First-principles data

r²SCAN run on O vacancy holding one H in amorphous In-Sb oxide (In:Sb = 5:1) (remark: a learned potential made the glass; not checked against measurements; in r2SCAN it would probably ionise first at some sites) finished: standard deviation over sites of the lowest single-hop barrier, charge +1, from H on metal to a hydroxyl = 0.53 eV, lowest single-hop barrier, standard deviation over sites (q = +1, H moves among the metals) = 0.65 eV